{"compound": "TaNbP2", "space_group": "Imm2", "method": "PBE", "computed energy separation between the highest filled and lowest empty states [eV]": 0.000}
{"compound": "GaAlN2", "space_group": "P3m1", "system": "neutral Ga vacancy, 36-atom cell, from the pure elements", "method": "MACE-MPA-0 (machine-learned potential)", "ΔEf [eV]": 6.25}
{"compound": "alpha-cristobalite-like CO₂", "space_group": "P4₁2₁2, tetragonal", "system": "(0 0 1)-oriented surface, 12.7 Å thick film", "method": "r2SCAN+D3(BJ)", "surface energy σ [J/m^2]": -0.40}
{"compound": "ZrTi₃O₈", "space_group": "C222, orthorhombic", "system": "point defect V_O⁰ (site 1 of 3), supercell size: 36 atoms", "method": "PBEsol", "remark": "doubtful", "total spin magnetic moment of the cell [μ_B]": 0.258, "max. atomic spin moment ms [μ_B]": 0.043}
{"compound": "SiC", "system": "2D form", "method": "PBE", "average in-plane Young's modulus Y2D [N/m]": 161.2}
{"compound": "Sn₃SiO₈", "space_group": "P2, monoclinic", "method": "PBE", "computed band gap [eV]": 1.79}
{"compound": "ZrWTe₈", "space_group": "P422, tetragonal", "system": "(1 1 0)-oriented surface, 18.3 Å thick film", "method": "PBEsol", "avg. NN distance rNN [Å]": 2.812, "height difference between the highest and lowest nuclei in the film [Å]": 17.77, "shortest nearest-neighbor distance [Å]": 2.723}
{"compound": "Ga₂Al₃P₅", "space_group": "Imm2, orthorhombic", "system": "point defect Ga_Al⁰ (site 2 of 2), 30-atom simulation cell, with respect to the elemental phases", "method": "PBEsol", "ΔEf [eV]": 0.34}
{"compound": "ZrTa", "space_group": "Cmmm, orthorhombic", "method": "r2SCAN+D3(BJ)-ATM+SOC", "atomic volume [Å^3/atom]": 19.9}
{"compound": "HfZrO4", "space_group": "Pmmn", "system": "(100) surface, 5.4 Å film", "method": "PBE", "remark": "doubtful: it includes the strain energy of another functional's geometry", "surface energy σ [J/m^2]": 1.68}
{"compound": "InSb-I", "system": "(1 1 0)-oriented surface, 11.7 Å thick film", "method": "PBE", "avg. NN distance rNN [Å]": 2.859, "height difference between the highest and lowest nuclei in the film [Å]": 9.925, "shortest nearest-neighbor distance [Å]": 2.840}
{"compound": "In6Te4SeS", "space_group": "Cm", "method": "r2SCAN", "remark": "doubtful: it includes the strain energy of another functional's geometry", "excess enthalpy over a mechanical mixture of Cm In₆Se₅S and Cm In₆Te₅S [meV per atom]": 4.734}